Computed values

r2SCAN with semicore states run on amorphous In-Ga oxide (In:Ga = 1:5), In atom (bonded to 5 O at 2.10 to 2.20 Å), defect-free, quenched sample 4 (remark: such values missed their lab check, which had only other elements; a learned potential made the glass; the sign means little, as η is near 1) finished: quadrupole coupling C_Q of ¹¹⁵In = 163 MHz
HSE06 on r2SCAN geometries run on amorphous In-Ga-Zn-O (In:Ga:Zn = 1:3:6), In atom (bonded to 5 O; 3.53 Å from the defect) at an O vacancy holding one H (charge +1; as H on metal; the missing O was bonded to 1 Ga and 3 Zn; nearest metals Ga at 1.7 Å, Zn at 2.0 Å, Zn at 2.1 Å, Zn at 2.6 Å and Zn at 3.4 Å) (remark: such values missed their lab check, which had only other elements; a learned potential made the glass; the sign means little, as η is near 1) finished: quadrupole coupling C_Q of ¹¹⁵In = 150 MHz
LAK on r2SCAN geometries run on amorphous In-Zn-O with In:Zn = 2:1, In atom (bonded to 6 O; 2.77 Å from the defect) at interstitial H (charge -1; as a hydroxyl; nearest metals Zn at 2.4 Å, In at 2.8 Å, In at 2.9 Å, In at 3.0 Å and In at 3.1 Å) (remark: such values missed their lab check, which had only other elements; a learned potential made the glass; metals trap two of the electrons, and in HSE06 such forms are almost never as stable as charge +1; the sign means little, as η is near 1) finished: quadrupole coupling C_Q of ¹¹⁵In = 285 MHz
LAK on r2SCAN geometries run on amorphous In-Ga-O with In:Ga = 2:1, In atom (bonded to 6 O; 2.78 Å from the defect) at interstitial H (charge -1; as a hydroxyl; nearest metals In at 2.8 Å, In at 2.9 Å, Ga at 2.9 Å, In at 3.0 Å and In at 3.1 Å) (remark: such values missed their lab check, which had only other elements; a learned potential made the glass; metals trap two of the electrons, and in HSE06 such forms are almost never as stable as charge +1; includes a lasting rearrangement of the glass) finished: quadrupole coupling C_Q of ¹¹⁵In = 305 MHz
HSE06 on r2SCAN geometries run on amorphous In-Ga-O with In:Ga = 1:1, In atom (bonded to 6 O; 2.52 Å from the defect) at an O vacancy holding two H (charge +2; as one H on metal and a hydroxyl; the missing O was bonded to 2 In and 2 Ga; nearest metals Ga at 2.0 Å, In at 2.3 Å, Ga at 2.3 Å, In at 3.0 Å and In at 3.3 Å) (remark: such values missed their lab check, which had only other elements; a learned potential made the glass) finished: quadrupole coupling C_Q of ¹¹⁵In = 113 MHz
LAK on r2SCAN geometries run on amorphous In-Ga-O with In:Ga = 3:1, In atom (bonded to 6 O; 3.51 Å from the defect) at an O vacancy (charge +2; the missing O was bonded to 3 In and 1 Ga; nearest metals In at 2.1 Å, Ga at 2.4 Å, In at 2.5 Å, In at 2.7 Å and Ga at 3.3 Å) (remark: such values missed their lab check, which had only other elements; a learned potential made the glass) finished: quadrupole coupling C_Q of ¹¹⁵In = -230 MHz
HSE06 on r2SCAN geometries run on amorphous In-Ga-Zn-O (In:Ga:Zn = 5:1:3), In atom (bonded to 6 O; 2.75 Å from the defect) at interstitial H (charge +1; as a hydroxyl; nearest metals In at 2.6 Å, In at 2.6 Å, In at 2.7 Å, In at 2.7 Å and In at 2.8 Å) (remark: such values missed their lab check, which had only other elements; a learned potential made the glass) finished: quadrupole coupling C_Q of ¹¹⁵In = -124 MHz
LAK on r2SCAN geometries run on amorphous In-Ga-Zn-O (In:Ga:Zn = 10:1:1), In atom (bonded to 5 O at 2.06 to 2.31 Å), defect-free, quenched sample 7 (remark: such values missed their lab check, which had only other elements; a learned potential made the glass; the sign means little, as η is near 1) finished: quadrupole coupling C_Q of ¹¹⁵In = 132 MHz
HSE06 on r2SCAN geometries run on amorphous In-Ga-Zn-O (In:Ga:Zn = 1:4:1), In atom (bonded to 5 O; to 6 O without the defect; 2.52 Å from the defect) at an O vacancy holding one H (charge -1; as H on metal; the missing O was bonded to 1 In and 3 Ga; nearest metals Ga at 1.8 Å, Ga at 2.0 Å, In at 2.5 Å, Ga at 2.5 Å and Ga at 3.1 Å) (remark: such values missed their lab check, which had only other elements; a learned potential made the glass; metals trap two of the electrons, and in HSE06 such forms are almost never as stable as charge +1) finished: quadrupole coupling C_Q of ¹¹⁵In = 208 MHz
HSE06 on r2SCAN geometries run on amorphous InGaZnO4 (cooled at 270 K/ps), In atom (bonded to 5 O and 1 H; to 6 O without the defect; 1.93 Å from the defect) at an O vacancy with one H 3.0 Å away (charge -1; as H on metal; the missing O was bonded to 1 In, 1 Ga and 1 Zn; the metals nearest to the vacant site are Zn at 1.6 Å, In at 2.0 Å, Ga at 2.5 Å, Zn at 3.1 Å and Zn at 3.5 Å) (remark: such values missed their lab check, which had only other elements; a learned potential made the glass; it may ionize in a larger cell; metals trap two of the electrons, and in HSE06 such forms are almost never as stable as charge +1; includes a lasting rearrangement of the glass) finished: quadrupole coupling C_Q of ¹¹⁵In = 200 MHz
HSE06 on r2SCAN geometries run on amorphous In-Zn-O with In:Zn = 1:5, In atom (bonded to 6 O; 3.85 Å from the defect) at interstitial H (charge -1; as a hydroxyl; nearest metals Zn at 2.4 Å, Zn at 2.4 Å, Zn at 2.6 Å, Zn at 2.8 Å and In at 2.9 Å) (remark: such values missed their lab check, which had only other elements; a learned potential made the glass; it may ionize in a larger cell; metals trap two of the electrons, and in HSE06 such forms are almost never as stable as charge +1) finished: quadrupole coupling C_Q of ¹¹⁵In = 144 MHz
LAK on r2SCAN geometries run on amorphous In-Ga-Zn-O (In:Ga:Zn = 3:1:1), In atom (bonded to 6 O; to 5 O without the defect; 2.80 Å from the defect) at interstitial H (charge -1; as a hydroxyl; nearest metals Ga at 2.5 Å, In at 2.6 Å, In at 2.7 Å, Zn at 2.8 Å and In at 2.8 Å) (remark: such values missed their lab check, which had only other elements; a learned potential made the glass; it may ionize in a larger cell; metals trap two of the electrons, and in HSE06 such forms are almost never as stable as charge +1; the sign means little, as η is near 1) finished: quadrupole coupling C_Q of ¹¹⁵In = -206 MHz
LAK on r2SCAN geometries run on amorphous In-Ga-Zn-O (In:Ga:Zn = 2:1:3), In atom (bonded to 6 O at 2.15 to 2.30 Å), defect-free, quenched sample 4 (remark: such values missed their lab check, which had only other elements; a learned potential made the glass) finished: quadrupole coupling C_Q of ¹¹⁵In = 158 MHz
r²SCAN run on glassy In₂O₃, In atom (bonded to 5 O; to 6 O without the defect; 2.95 Å from the defect) at interstitial H (charge -1; as a hydroxyl; nearest metals In at 2.5 Å, In at 2.6 Å, In at 2.7 Å, In at 2.9 Å and In at 3.0 Å) (remark: such values missed their lab check, which had only other elements; a learned potential made the glass; it may ionize in a larger cell; metals trap two of the electrons, and in HSE06 such forms are almost never as stable as charge +1) finished: quadrupole coupling C_Q of ¹¹⁵In = 125 MHz, field-gradient asymmetry η = 0.62
r2SCAN with semicore states run on amorphous In-Zn-O with In:Zn = 5:1, In atom (bonded to 6 O at 2.11 to 2.24 Å), defect-free, quenched sample 7 (remark: such values missed their lab check, which had only other elements; a learned potential made the glass) finished: quadrupole coupling C_Q of ¹¹⁵In = 132 MHz
LAK on r2SCAN geometries run on amorphous In-Ga-Zn-O (In:Ga:Zn = 4:1:1), In atom (bonded to 6 O; 3.80 Å from the defect) at an O vacancy (charge 0; the missing O was bonded to 4 In; nearest metals In at 1.8 Å, In at 2.0 Å, In at 2.4 Å, In at 2.7 Å and In at 3.6 Å) (remark: such values missed their lab check, which had only other elements; a learned potential made the glass; it may ionize in a larger cell) finished: quadrupole coupling C_Q of ¹¹⁵In = 112 MHz
LAK on r2SCAN geometries run on amorphous In-Zn oxide (In:Zn = 1:1), In atom (bonded to 5 O; 3.02 Å from the defect) at interstitial H (charge -1; as a hydroxyl; nearest metals Zn at 2.3 Å, In at 2.5 Å, Zn at 2.5 Å, Zn at 2.7 Å and In at 3.0 Å) (remark: such values missed their lab check, which had only other elements; a learned potential made the glass; it may ionize in a larger cell; metals trap two of the electrons, and in HSE06 such forms are almost never as stable as charge +1; includes a lasting rearrangement of the glass; the sign means little, as η is near 1) finished: quadrupole coupling C_Q of ¹¹⁵In = -251 MHz
HSE06 on r2SCAN geometries run on amorphous In-Ga-Zn-O (In:Ga:Zn = 2:3:1), In atom (bonded to 5 O; to 6 O without the defect; 2.48 Å from the defect) at an O vacancy (charge 0; the missing O was bonded to 2 In and 2 Ga; nearest metals Ga at 1.6 Å, In at 1.8 Å, In at 2.5 Å, Ga at 2.8 Å and Zn at 2.9 Å) (remark: such values missed their lab check, which had only other elements; a learned potential made the glass) finished: quadrupole coupling C_Q of ¹¹⁵In = 274 MHz
HSE06 on r2SCAN geometries run on amorphous In-Ga-Zn-O (In:Ga:Zn = 3:2:1), In atom (bonded to 5 O; to 4 O without the defect; 3.42 Å from the defect) at an O vacancy (charge +2; the missing O was bonded to 2 In, 1 Ga and 1 Zn; nearest metals Ga at 2.0 Å, In at 2.1 Å, Zn at 2.2 Å, In at 2.2 Å and In at 3.4 Å) (remark: such values missed their lab check, which had only other elements; a learned potential made the glass; the sign means little, as η is near 1) finished: quadrupole coupling C_Q of ¹¹⁵In = -320 MHz
r²SCAN run on amorphous In-Ga-Zn-O (In:Ga:Zn = 5:1:6), In atom (with a share of the trapped electrons; neighbours O at 2.17, 2.17, 2.18 and 2.48 Å; nearest metal Zn at 2.59 Å; 2.36 Å from the defect) at an O vacancy holding one H (charge -1; as H on metal; the missing O was bonded to 2 In and 2 Zn; nearest metals Zn at 2.0 Å, In at 2.0 Å, Zn at 2.2 Å, In at 2.4 Å and Zn at 3.1 Å) (remark: such values missed their lab check, which had only other elements; a learned potential made the glass; it may ionize in a larger cell; metals trap two of the electrons, and in HSE06 such forms are almost never as stable as charge +1) finished: quadrupole coupling C_Q of ¹¹⁵In = -269 MHz, field-gradient asymmetry η = 0.32
LAK on r2SCAN geometries run on amorphous In-Zn-O with In:Zn = 1:2, In atom (bonded to 5 O at 2.08 to 2.30 Å), defect-free, quenched sample 4 (remark: such values missed their lab check, which had only other elements; a learned potential made the glass) finished: quadrupole coupling C_Q of ¹¹⁵In = -148 MHz
LAK on r2SCAN geometries run on amorphous In-Ga-O with In:Ga = 1:2, In atom (bonded to 5 O; 2.55 Å from the defect) at an O vacancy with one H 3.6 Å away (charge -1; as H on metal; the missing O was bonded to 1 In and 2 Ga; the metals nearest to the vacant site are In at 1.5 Å, Ga at 1.7 Å, In at 2.5 Å, Ga at 3.0 Å and Ga at 3.3 Å) (remark: such values missed their lab check, which had only other elements; a learned potential made the glass; metals trap two of the electrons, and in HSE06 such forms are almost never as stable as charge +1; the sign means little, as η is near 1) finished: quadrupole coupling C_Q of ¹¹⁵In = 297 MHz
LAK on r2SCAN geometries run on amorphous In-Ga-Zn-O (In:Ga:Zn = 3:1:2), In atom (bonded to 5 O; 2.69 Å from the defect) at an O vacancy holding one H (charge +1; as H on metal; the missing O was bonded to 3 In and 1 Ga; nearest metals Ga at 1.9 Å, In at 2.2 Å, In at 2.3 Å, In at 2.7 Å and Zn at 3.0 Å) (remark: such values missed their lab check, which had only other elements; a learned potential made the glass) finished: quadrupole coupling C_Q of ¹¹⁵In = 145 MHz
LAK on r2SCAN geometries run on amorphous In-Ga-Zn-O (In:Ga:Zn = 4:2:3), In atom (bonded to 6 O; 3.94 Å from the defect) at an O vacancy with one H 3.5 Å away (charge -1; as H on metal; the missing O was bonded to 3 In and 1 Zn; the metals nearest to the vacant site are In at 1.9 Å, In at 2.2 Å, In at 2.2 Å, In at 2.4 Å and Zn at 2.9 Å) (remark: such values missed their lab check, which had only other elements; a learned potential made the glass; it may ionize in a larger cell; metals trap two of the electrons, and in HSE06 such forms are almost never as stable as charge +1) finished: quadrupole coupling C_Q of ¹¹⁵In = -213 MHz